Calculated properties

| crystal | system | functional | remark | transition level above valence band of 4H-SiC (+2/+1) [eV] | transition level above valence band of 4H-SiC (+1/0) [eV] | transition level above valence band of 4H-SiC (0/-1) [eV] | transition level above valence band of 4H-SiC (-1/-2) [eV] |
|---|---|---|---|---|---|---|---|
| a C vacancy near the interface of nitrided SiO2 on the polar faces of 4H-SiC | 6.4 Å into the 4H-SiC from interface 1, the Si face, (0001), of 4H-SiC against nitrided SiO2, at a site bonded to 4 Si | HISS | one site in one model; the same calculation in HSE06 missed its lab check | 1.78 | 1.86 | 3.14 | 3.29 |